Computed values

At the r2SCAN level, the (101̄0) surface plane of In₃Cu₂RhMg₃ (space group No. 189) (13.1 Å film) shows a ⟨d_NN⟩ of 2.686 angstrom, a film thickness (nucleus to nucleus) of 11.67 angstrom and a closest atom–atom distance of 2.616 angstrom.

According to r2SCAN+SOC, carbon replacing phosphorus (CP) (next to 1 Al and 3 Ga) in AlGa₇N₆P₂ (space group No. 8) (1 in 4) (remark: doubtful: it includes the strain energy of another functional's geometry) has a substitutional energy of 1.0 eV.